First-principles data

The (001) surface plane of SrCa2Te3 [Immm] (13.6 Å slab) was studied in LDA (VWN) (remark: doubtful: it includes the strain energy of another functional's geometry), where its surface energy γ equals 0.77 J/m².
Ga substituting for Al in Cu7Al [Fm-3m] (1 in 4) was studied in PET-OMAD-S (machine-learned potential), where its substitutional energy equals 0.21 eV.